Immm Sr2PdO3(001) on I4/mcm SrS2(112) was studied in r²SCAN+rVV10 with HSE06 band edges, where its Ev(film) - Ev(substrate) equals -0.749 eV and its Ec(film) - Ec(substrate) equals -1.09 eV.

Within r²SCAN+rVV10 with HSE06 band edges, I41/amd LuPO4(100) on P63mc InN(10-10) is found to have an Ev(film) - Ev(substrate) of -2.82 eV and an Ec(film) - Ec(substrate) of 4.78 eV.

Within r²SCAN+rVV10 with HSE06 band edges, I4/mmm Ca2ZnN2(001) on P4mm BaTiO3(100) is found to have an Ev(film) - Ev(substrate) of 1.67 eV and an Ec(film) - Ec(substrate) of -0.0160 eV.

P-6m2 GaSe(0001) on Pnma GeS(100) was studied in r²SCAN+rVV10 with HSE06 band edges, where its Ev(film) - Ev(substrate) equals -0.343 eV and its Ec(film) - Ec(substrate) equals -0.251 eV.